## trigonal In6NP4As in P3m1, #156
DFT-PBEsol results
remark: without LO-TO splitting
highest Γ-point phonon frequency: 485 cm⁻¹

## tetragonal SnGe4S2Te3 in I4mm, #107
HLE17 results
theoretical lowest direct bandgap: 0.510 eV

## K2CdH4 in I4/mmm, on the lattice of K2MgH4
DFT-PBEsol results
lowest zone-centre optic mode frequency (negative when imaginary): 115.2 cm⁻¹
relative permittivity ε_r (electronic contribution, averaged over directions): 4.694
mean long-wavelength refractive index: 2.167
linear birefringence (e-ray index minus o-ray index): -0.181

## monoclinic Ru4Ir3RhCo2 in C2, #5
DFT-PBEsol results
average DOS within approximately ±0.2 eV of the Fermi level: 1.012 states/eV per atom
spin polarisation of the electronic states near the Fermi level: 2.46 %

## rhombohedral Li7TaO6 in R3, #146, shear strain of +1.5% between the [11-20] and [1-100] directions
DFT-PBEsol results
remark: doubtful
effective mass of electrons: 2.43 m_0

## orthorhombic RuRhNiIr in Cmm2, #35
hybrid DFT (HSE06) results
theoretical VBM–CBM gap: 0.0 eV

## AlCrRh4Ga2 in P4/mmm
hybrid DFT (HSE06) results
formation energy per atom: -0.9 eV atom⁻¹

## monoclinic Sn4Se3SC4N4F4 in Pm, #6, (001) biaxial strain, ε = -1.5%
r²SCAN+rVV10 results
V/N: 20 A^3/atom

## orthorhombic ZrTi7N4 in Amm2, #38, +2.4% uniaxial strain parallel to [100]
DFT (r2SCAN) results
V/N: 13 A^3/atom

## orthorhombic CSe2 in Pbcn, #60, pressurized to 6 GPa
HISS results
remark: doubtful
hole effective mass (harmonic mean over directions): 0.360 m_0

## rocksalt ZnO, +1.5% uniaxial strain parallel to [001]
PET-OMat-S (machine-learned potential) results
strain energy per atom: 0.606 meV per atom
applied uniaxial stress (σ > 0 for tension): 1.305 GPa

## orthorhombic Ru3CuPtNi7 in Pmmm, #47
hybrid DFT (HSE06) results
V/N: 12 A^3/atom